Calculated properties

Crystal & Symmetry & System & Functional & Remark & Result \\
\hline
gaseous GaCl2(NiPr2) & - & name: dichloro(diisopropylamido)gallium & ωB97M-V//ωB97X-D3(BJ) & not checked against measurements & adiabatic electron affinity 1.15 eV; first VDE of the corresponding monoanion 2.34 eV \\
single Pd adatom on the Si-terminated surface of the MnP-type PdSi(001) slab & - & bulk-terminated, minimum-surface-energy termination & DFT-PBEsol & not checked against measurements; its lowest form is 2 × Si vacancy plus 2 × Si adatom plus Pd adatom; a lower form of the defect may exist; may depend on the cell's size; may not be converged with the cell's size; this ideal face wouldn't be stable in equilibrium & effective formation energy E_f,eff at T = 300 °C, referenced to the stoichiometric bulk -1.51 eV \\
free-standing Hf0.5Zr0.5O2 slab (parent phase: polar orthorhombic Pca21, orientation: (101), cation layers: 8) & - & c-axis polarization, plane-by-plane Hf/Zr alternation, top and bottom each with 3 NH in place of O per 37 Å² cell & HSE06 on r2SCAN+rVV10 geometries & not checked against measurements; it may have no barrier to the lower form; sensitive to the arrangement of H; only metastable; the k-mesh can miss a band edge & ionization energy at the positive polar face 4.19 eV; electron affinity (EA) on the face with positive polarisation charge 0.87 eV; theoretical VBM–CBM gap (counting any surface states) 3.3 eV \\
amorphous In-Ga-Zn-O (In:Ga:Zn = 2:3:1) & - & H atom (of a hydroxyl; nearest O at 0.971 and 2.47 Å; its O has Zn at 2.23 Å (which has 5 O), Ga at 2.32 Å (5 O), In at 2.39 Å (6 O), In at 2.45 Å (6 O)) at an O vacancy holding two H (charge +2; as one H on metal and a hydroxyl; the missing O was bonded to 1 In and 2 Ga; nearest metals Ga at 1.9 Å, In at 2.1 Å, Ga at 2.5 Å, In at 3.1 Å and Ga at 3.5 Å) & HSE06 on r2SCAN geometries & such values missed their lab check, which had only other elements; a learned potential made the glass & ²H quadrupole coupling constant C_Q 0.288 MHz; electric field gradient asymmetry parameter 0.01 \\
the reaction Rh(acac)3* → Rh(CH3C(O)CHC(CH2)O)(acac)2* + H* on Rh(211) precovered with 5.6 O per nm² & - & 1.78 nm² cell, acac: acetylacetonate & harmonic transition-state theory on optB88-vdW//rev-vdW-DF2 & the same calculation in rev-vdW-DF2 missed its lab check on clean surfaces' barriers; may be too fast, as any rise to the separated fragments isn't counted & log10 of the rate constant of the forward reaction in s⁻¹ at 200 °C 6.7; log10 of the rate constant of the forward reaction in s⁻¹ at 300 °C 7.7; log10 of the rate constant of the forward reaction in s⁻¹ at 400 °C 8.3 \\
t-HfO2 (101) slab in vacuum (P42/nmc, 6 cation layers) & - & both faces clean, 1 O vacancy and 2 substitutional Al (Hf site, mid-film) per 45 Å² cell, (hkl) in the 3.6 × 3.6 × 5.2 Å setting & r2SCAN+rVV10 & not checked against measurements; the doped film is only metastable & average bond-vector change from doping in the 1-from-surface cation layer, both-face mean 0.10 Å; average bond-vector change from doping in the 2-from-surface cation layer, both-face mean 0.18 Å; average bond-vector change from doping in the 3-from-surface cation layer, both-face mean 0.44 Å \\
GaN & - & Si_Ga–Cd_Ga pair, most favourable atomic arrangement for each defect charge & HSEsol & not checked against measurements & P_min (q = +1, E_F at VBM), lowest principal value of the elastic dipole tensor P_ij (P > 0 for expansion) 0.9 eV; median eigenvalue of P_ij for q = +1 and E_F = E_v (positive = lattice expansion) 3.1 eV; largest principal elastic dipole component, q = +1, Fermi level referenced to and set at the VBM (positive sign for lattice dilation) 7.6 eV \\
H-passivated Si0.5Ge0.5(100)-2×1 surface with one H atom per dimer atom & - & band of the N-C stretch of CH3 bonded to N (mixed with the C-C stretch of CH3 bonded to C; 3 modes per cell) at the reacting site after the step Si-H* + Hf(NEtMe)4 → Si-Hf(NEtMe)3* + HNEtMe, cell covering 1.2 square nanometres & rev-vdW-DF2 & one random arrangement of the alloy; the product may have lower forms & intensity-weighted band center in the harmonic approximation 967 cm⁻¹ \\
reaction Co(acac)3* → Co(CH3C(O)CHC(CH2)O)(acac)2* + H* on Co/Si-terminated CoSi(100) precovered with 1.3 acac per nm² & - & 1.56 nm² cell, acac: acetylacetonate & optB88-vdW//rev-vdW-DF2 & the same calculation in rev-vdW-DF2 missed its lab check on clean surfaces' barriers; any barrier to entering the layer is left out & E_TS relative to the gas-phase reactant -0.35 eV \\
single Co adatom on the Al(111) surface whose outermost layer is one-quarter Mg & - & - & DFT-PBEsol & the same calculation in r2SCAN+rVV10 missed its lab check on metal adatoms; the adatom is metastable, as it's lower once it enters or rearranges the surface; functionals disagree on its spin; the added element's arrangement is assumed & adatom adsorption energy E_ads (gas-phase atom as zero, negative if bound) -4.549 eV \\
ZnGaInO4 & P2/m & V_Zn–Ga_Zn pair, cation-ordered structure, total magnetic moment 1 μB for q = 0 and 0 μB for q = -1 & HISS & one charge is never the lowest (negative U); this method missed its lab check & acceptor level (0/−1) above E_v 1.40 eV; acceptor level (0/−1) below E_c 2.65 eV \\
a-C:H (36% H) containing one added Sn atom & - & most stable site in each amorphous cell, cell-averaged & HSE06 on r2SCAN geometries & not checked against measurements; the glass is a bond-switching model; charge or spin leaves the guest in some cells; inside a band & double donor level (+2/+1) above E_v -0.86 eV \\
Si & - & O_i–Te_Si pair, charge +1, spin 1/2, about Cs symmetry, nucleus: Si with 4 Si at 2.35 to 2.36 Å, 5.78 Å from the atom with the most spin, mean of 2 alike & r2SCAN on HSE06 geometries & probably depends on the cell's size; the isotropic part lacks core polarization & ²⁹Si a_iso -22.2 MHz; ²⁹Si dipolar hyperfine coupling T (A∥ = a_iso + 2T) -0.37 MHz \\
hexagonal La2O3 & P-3m1 & Al on La's site next to F on O's site, charge +1, at a 6-fold site of O, Cs symmetry, local vibrational mode: the 2nd highest of 4 & HSE06 at r2SCAN's lattice & its lab check passed, but had no case like this & harmonic frequency calculated in the 70-atom host supercell with one k-point 671 cm⁻¹ \\
Cu & Fm-3m & (100) cleavage through a layer of interstitial F, Γ_F = 3.92 nm⁻² (1 per 4 primitive 2D cells), cell charge q = 0, cleaved between atomic planes spaced by 1.79 Å & RPBE on rescaled r2SCAN geometries & not checked against measurements & relaxed ΔW_sep per F atom (bulk-to-surface E_seg, negative if embrittling) -3.07 eV; relative change in relaxed work of separation with respect to the pure crystal -73.1 %; relaxed work of separation W_sep (both surfaces combined) 0.668 J m⁻² \\
NH3 on Cl-precovered Ir(111) (7.8 Cl/nm²) & - & 1.03 nm² of surface per periodic cell & RPBE//rev-vdW-DF2 & the same calculation in rev-vdW-DF2 missed its lab check on clean surfaces; the layer rearranges into a higher form than its reference, and a lower one may exist; the search may have missed a lower arrangement of the layer & binding energy to the surface (negative if bound) -0.85 eV; ΔΔE_ads vs. clean surface (positive = weaker binding) -0.11 eV \\